Calculated properties

clean (111) surface of copper, Cl atom (bonded to B) of intact adsorbed BCl2, coverage 1.14 × 10¹⁴ cm⁻² | r²SCAN+rVV10 | d_Cl-B: 1.80 angstrom | height h above the top non-H atom of the adsorbate-free slab: 2.7 angstrom
clean NiSi(010) (Pnma setting, b the shortest axis), Cl atom (bonded to B, and to Ni of the surface) of intact adsorbed BCl3, coverage 0.89 × 10¹⁴ cm⁻² | r²SCAN+rVV10 (remark: the thin slab distorts; the surface is metastable, as it has a lower form; at best metastable, as a reacted form is lower) | d_Cl-B: 1.90 angstrom | adsorbate–surface Cl–Ni bond length: 2.40 angstrom | height h above the top non-H atom of the adsorbate-free slab: 2.1 angstrom
a-SiO$_2$ with OH coverage of 4.1 nm⁻², Cl atom (in BCl; bonded to B) of the adsorbed product of the step O-H* + O-BCl2* → (O)2BCl* + HCl (earlier: BCl3 binds at O-H and loses Cl as HCl), coverage 0.69 × 10¹⁴ cm⁻² | r²SCAN+rVV10 (remark: one small patch, and a learned potential made the glass; the surface is metastable, as it has a lower form; the product may have lower forms) | d_Cl-B: 1.76 angstrom | height h above the top non-H atom of the adsorbate-free slab: 1.8 angstrom